compound & symmetry & case & functional & result \\
\hline
MgNi$_2$RhN & P4/mmm & - & r²SCAN & absolute value of the nuclear quadrupole coupling constant of nitrogen 0.365 MHz; maximum nitrogen nuclear quadrupole resonance (NQR) frequency 0.274 MHz \\
FeCo$_6$Ge$_3$ & P2$_1$/m & - & r²SCAN & EFG tensor eigenvalue V$_{zz}$ for Fe 3.01 ×10²¹ V/m²; EFG asymmetry parameter η at the Fe site 0.11 \\
Hf$_2$TiN$_2$ & Pnma & - & r²SCAN & calculated E$_{gap}$ with SO coupling 0.00 eV \\
CuF$_3$ & Im-3 & - & r²SCAN & Cu 3d electron count per atom (filled states) 8.7; band center ε_3d − E$_{VBM}$ of occupied Cu states -3.02 eV; F 2p electron count per atom (filled states) 5.6; band center ε_2p − E$_{VBM}$ of occupied F states -1.92 eV \\
RuAuZn & P4/nmm & - & r²SCAN & ⟨q$_{Bader}$⟩(Ru) -0.14 e; ⟨q$_{Bader}$⟩(Au) -0.26 e; ⟨q$_{Bader}$⟩(Zn) 0.40 e \\
Ba$_{12}$Ag$_6$Sn & Im-3 & Sn-119 Mossbauer data & r²SCAN & chemical isomer shift of tin relative to SnO$_2$ or CaSnO$_3$ 1.93 mm/s; quadrupole splitting ΔE$_Q$ of Sn 0.00 mm/s \\
TlHgIF$_2$ & P2$_1$/m & - & r2SCAN+rVV10 shifted to the HSE06 gap & calculated excess of the optical onset over the energy gap 0.39 eV; direct-transition absorption onset at α = 10 × 10⁴ cm⁻¹ 3.19 eV; absorption coefficient at 589 nm from direct transitions 0.00 per μm; ideal solar cell efficiency for a 0.5 μm thick absorber with direct absorption only 8.5 % \\
Mn2Ir9Zn & P4/mmm & - & r²SCAN & 3d-projected local density of states at the Fermi level per eV per manganese atom 0.72; 5d-projected local density of states at the Fermi level per eV per iridium atom 1.08; 3d-projected local density of states at the Fermi level per eV per zinc atom 0.035 \\